1. Li2CdGeSe2S2 in P1: HSE06 heat of formation -0.92 eV/atom